Computed values

- CaLa₂P(112̄0) surface (R3̄m, rhombohedral), film thickness 8.0 Å: rMS-RPBEl vacuum work function 2.55 eV